Computed values

| Compound | System | Method | Remark | Average BEC of Ta along a [e] | Mean Ta BEC along b [e] | Mean Z*cc(Ta) [e] | Average BEC of O along a [e] | Mean O BEC along b [e] | Mean Z*cc(O) [e] |
|---|---|---|---|---|---|---|---|---|---|
| (Be + Ta)-doped rutile TiO2 (16-f.u. cell, Ti sites substituted with 1 Be and 2 Ta) | energetically most favorable arrangement found, stress-free monoclinic cell (Cm), referred to ideal rutile axes with a ≤ b | PBEsol on r2SCAN+rVV10 geometries | not checked against measurements; the rutile cell is partly reconstructed; the rutile cell can't hold a distortion that may lower it | 7.67 | 8.03 | 6.64 | -2.92 | -2.97 | -3.46 |
| anatase TiO2 co-doped with 1 Al and 1 Ta on Ti sites per 16 formula units | stress-free Pmm2 phase, lowest-energy configuration sampled, parent anatase axes ordered a ≤ b | PBEsol on r2SCAN+rVV10 geometries | not checked against measurements | 5.90 | 7.42 | 6.97 | -3.14 | -3.15 | -2.76 |